First-principles data

1. Bi2O2Se (I4/mmm): PBEsol theoretical band gap 0.44 eV
2. lonsdaleite-type Sn, (0001) surface, H-terminated 15.4 Å slab: RPBE theoretical band gap 0.00 eV [expt.: bulk Sn (α, Fd-3m): band gap 0.0 eV (0 K)]